Simulation summary

V_Ga near the Al₂O₃/In₀.₅Ga₀.₅As(001) interface with As termination, 5.4 Å into the In0.5Ga0.5As from interface 1, the upper As-terminated (001) face of In0.5Ga0.5As against Al2O3, at a site bonded to 4 As
functional: HISS
remark: one site in one model; a metastable level in HSE06; not converged with the cell's size; the same calculation in HSE06 missed its lab check
thermodynamic charge transition level ε(-1/-2) referenced to the In₀.₅Ga₀.₅As valence band maximum: 0.70 eV